Task: estimate the r2SCAN result for Ba3Ag4 [C2/m].
Answer: average volume of barium atoms by Bader partitioning 32.4 Å^3 and average volume of silver atoms by Bader partitioning 34.6 Å^3

Q: What does r²SCAN+rVV10 give for YAg(IO3)4 [Cc]?
A: The average volume of silver atoms by Bader partitioning is 17.9 Å^3, the average volume of yttrium atoms by Bader partitioning is 12.3 Å^3, the average volume of iodine atoms by Bader partitioning is 16.1 Å^3 and the average volume of oxygen atoms by Bader partitioning is 14.5 Å^3.

Task: estimate the r2SCAN result for HfNb₃C₄ [Pm-3m, #221].
Answer: average volume of hafnium atoms by Bader partitioning 10.5 Å^3, average volume of niobium atoms by Bader partitioning 11.0 Å^3 and average volume of carbon atoms by Bader partitioning 12.1 Å^3

Task: estimate the r2SCAN result for Gd₃Cu₂Ge₄ [C2/m, #12].
Answer: average volume of gadolinium atoms by Bader partitioning 18.2 Å^3, average volume of copper atoms by Bader partitioning 16.9 Å^3 and average volume of germanium atoms by Bader partitioning 23.1 Å^3

Q: What does r2SCAN give for La6NiAg [I4/mmm]?
A: The average volume of lanthanum atoms by Bader partitioning is 32.6 Å^3, the average volume of nickel atoms by Bader partitioning is 28.0 Å^3 and the average volume of silver atoms by Bader partitioning is 29.6 Å^3.

Task: estimate the r²SCAN+rVV10 result for C14H9ClN2 [P21].
Answer: average volume of carbon atoms by Bader partitioning 10.0 Å^3, average volume of hydrogen atoms by Bader partitioning 6.5 Å^3, average volume of nitrogen atoms by Bader partitioning 15.3 Å^3 and average volume of chlorine atoms by Bader partitioning 29.3 Å^3

Q: What does r2SCAN give for SrPt₃Cu₂ [P6/mmm, #191]?
A: The average volume of strontium atoms by Bader partitioning is 17.2 Å^3, the average volume of platinum atoms by Bader partitioning is 20.9 Å^3 and the average volume of copper atoms by Bader partitioning is 12.3 Å^3.

Task: estimate the r2SCAN result for Ag(IO3)2 [P21].
Answer: average volume of silver atoms by Bader partitioning 16.3 Å^3, average volume of iodine atoms by Bader partitioning 16.9 Å^3 and average volume of oxygen atoms by Bader partitioning 15.4 Å^3

Task: estimate the r²SCAN+rVV10 result for SbAsTe₃ [Pnma, #62].
Answer: average volume of antimony atoms by Bader partitioning 26.8 Å^3, average volume of arsenic atoms by Bader partitioning 21.9 Å^3 and average volume of tellurium atoms by Bader partitioning 37.4 Å^3

Task: estimate the r²SCAN+rVV10 result for Cs₃Ge₂Br₇ [I4/mmm, #139].
Answer: average volume of cesium atoms by Bader partitioning 39.3 Å^3, average volume of germanium atoms by Bader partitioning 16.8 Å^3 and average volume of bromine atoms by Bader partitioning 38.4 Å^3

Task: estimate the r2SCAN result for NaLuO₂ [R-3m, #166].
Answer: average volume of sodium atoms by Bader partitioning 8.3 Å^3, average volume of lutetium atoms by Bader partitioning 11.8 Å^3 and average volume of oxygen atoms by Bader partitioning 16.1 Å^3

Task: estimate the r2SCAN result for Mg₃Pd₄As [R-3m, #166].
Answer: average volume of magnesium atoms by Bader partitioning 5.5 Å^3, average volume of palladium atoms by Bader partitioning 22.6 Å^3 and average volume of arsenic atoms by Bader partitioning 17.9 Å^3

Q: What does r2SCAN give for Cs₂Al₂Sb₂O₇ [P-3m1, #164]?
A: The average volume of cesium atoms by Bader partitioning is 33.4 Å^3, the average volume of aluminum atoms by Bader partitioning is 3.6 Å^3, the average volume of antimony atoms by Bader partitioning is 26.0 Å^3 and the average volume of oxygen atoms by Bader partitioning is 17.9 Å^3.

Task: estimate the r2SCAN result for LiMgIrO₄ [Imma, #74].
Answer: average volume of lithium atoms by Bader partitioning 3.4 Å^3, average volume of magnesium atoms by Bader partitioning 4.5 Å^3, average volume of iridium atoms by Bader partitioning 11.6 Å^3 and average volume of oxygen atoms by Bader partitioning 14.3 Å^3

Task: estimate the r²SCAN+rVV10 result for FrICl₂ [R-3m, #166].
Answer: average volume of francium atoms by Bader partitioning 40.9 Å^3, average volume of iodine atoms by Bader partitioning 39.3 Å^3 and average volume of chlorine atoms by Bader partitioning 30.9 Å^3

Q: What does r²SCAN+U+rVV10 give for Na₃Mn₂Cl₈ [C2/m, #12]?
A: The average volume of sodium atoms by Bader partitioning is 8.8 Å^3, the average volume of manganese atoms by Bader partitioning is 10.6 Å^3 and the average volume of chlorine atoms by Bader partitioning is 31.2 Å^3.

Q: What does r²SCAN+rVV10 give for C₁₂H₄B₂Br₂Cl₄ [C2/c, #15]?
A: The average volume of carbon atoms by Bader partitioning is 10.5 Å^3, the average volume of hydrogen atoms by Bader partitioning is 6.3 Å^3, the average volume of boron atoms by Bader partitioning is 3.3 Å^3, the average volume of bromine atoms by Bader partitioning is 37.4 Å^3 and the average volume of chlorine atoms by Bader partitioning is 28.7 Å^3.

Q: What does r²SCAN+U give for ZnFeP2O7 [P21/c]?
A: The average volume of zinc atoms by Bader partitioning is 9.9 Å^3, the average volume of iron atoms by Bader partitioning is 10.2 Å^3, the average volume of phosphorus atoms by Bader partitioning is 2.7 Å^3 and the average volume of oxygen atoms by Bader partitioning is 13.9 Å^3.

Q: What does r2SCAN give for CaLaPt₂Zn₂ [P-3m1, #164]?
A: The average volume of calcium atoms by Bader partitioning is 13.5 Å^3, the average volume of lanthanum atoms by Bader partitioning is 21.4 Å^3, the average volume of platinum atoms by Bader partitioning is 29.7 Å^3 and the average volume of zinc atoms by Bader partitioning is 17.3 Å^3.

Q: What does r2SCAN give for ThRu₂Si₂ [I4/mmm, #139]?
A: The average volume of thorium atoms by Bader partitioning is 20.8 Å^3, the average volume of ruthenium atoms by Bader partitioning is 18.7 Å^3 and the average volume of silicon atoms by Bader partitioning is 14.1 Å^3.

Task: estimate the r2SCAN result for AcAuGa₆ [P4/mmm, #123].
Answer: average volume of actinium atoms by Bader partitioning 25.8 Å^3, average volume of gold atoms by Bader partitioning 23.6 Å^3 and average volume of gallium atoms by Bader partitioning 18.9 Å^3

Q: What does r2SCAN give for Ag₂BeSnS₄ [I-4, #82]?
A: The average volume of silver atoms by Bader partitioning is 21.6 Å^3, the average volume of beryllium atoms by Bader partitioning is 2.0 Å^3, the average volume of tin atoms by Bader partitioning is 18.2 Å^3 and the average volume of sulfur atoms by Bader partitioning is 26.6 Å^3.

Task: estimate the r²SCAN+rVV10 result for K2P3 [Fddd].
Answer: average volume of potassium atoms by Bader partitioning 22.2 Å^3 and average volume of phosphorus atoms by Bader partitioning 31.9 Å^3

Q: What does r2SCAN give for Ba2Au2Ge [C2/m]?
A: The average volume of barium atoms by Bader partitioning is 28.9 Å^3, the average volume of gold atoms by Bader partitioning is 34.2 Å^3 and the average volume of germanium atoms by Bader partitioning is 28.1 Å^3.

Task: estimate the r2SCAN result for SrLa₃Ge₈ [P-4m2, #115].
Answer: average volume of strontium atoms by Bader partitioning 19.6 Å^3, average volume of lanthanum atoms by Bader partitioning 23.9 Å^3 and average volume of germanium atoms by Bader partitioning 25.2 Å^3

Task: estimate the r²SCAN+rVV10 result for RbAcHgSe3 [P21/m].
Answer: average volume of rubidium atoms by Bader partitioning 28.7 Å^3, average volume of mercury atoms by Bader partitioning 24.5 Å^3, average volume of actinium atoms by Bader partitioning 25.9 Å^3 and average volume of selenium atoms by Bader partitioning 36.4 Å^3

Q: What does r2SCAN give for Sc₅Co₂In₂Ga [P4/mbm, #127]?
A: The average volume of scandium atoms by Bader partitioning is 12.3 Å^3, the average volume of cobalt atoms by Bader partitioning is 21.7 Å^3, the average volume of indium atoms by Bader partitioning is 29.9 Å^3 and the average volume of gallium atoms by Bader partitioning is 29.9 Å^3.

Task: estimate the r2SCAN result for NdPd₂Ge [Pnma, #62].
Answer: average volume of neodymium atoms by Bader partitioning 19.2 Å^3, average volume of palladium atoms by Bader partitioning 20.2 Å^3 and average volume of germanium atoms by Bader partitioning 17.0 Å^3

Q: What does r2SCAN give for Sc₂Rh₃Zn₂ [C2/m, #12]?
A: The average volume of scandium atoms by Bader partitioning is 10.1 Å^3, the average volume of rhodium atoms by Bader partitioning is 20.5 Å^3 and the average volume of zinc atoms by Bader partitioning is 13.8 Å^3.

Task: estimate the r²SCAN+rVV10 result for WO(P₂O₇) [C2/m, #12].
Answer: average volume of tungsten atoms by Bader partitioning 8.8 Å^3, average volume of phosphorus atoms by Bader partitioning 2.8 Å^3 and average volume of oxygen atoms by Bader partitioning 14.8 Å^3

Task: estimate the r2SCAN result for LiZnGaF₆ [P4₂nm, #102].
Answer: average volume of lithium atoms by Bader partitioning 3.0 Å^3, average volume of zinc atoms by Bader partitioning 8.5 Å^3, average volume of gallium atoms by Bader partitioning 6.5 Å^3 and average volume of fluorine atoms by Bader partitioning 13.1 Å^3

Task: estimate the r²SCAN+rVV10 result for BaCuSb₂ [Cmcm, #63].
Answer: average volume of barium atoms by Bader partitioning 27.3 Å^3, average volume of copper atoms by Bader partitioning 16.6 Å^3 and average volume of antimony atoms by Bader partitioning 32.9 Å^3